Calculated properties

Compound	System	Functional	Remark	N 1s core-level binding energy relative to EF (calibrated against one experimental peak) [eV]
bare NiAl(110) surface	N atom (bonded to 3 H, and to Al of the surface) of intact adsorbed NH3, adsorbed at an areal density of 1.08/nm²	RPBE ΔSCF on r2SCAN+rVV10 geometries	its lab check passed, but had no case like this	400.55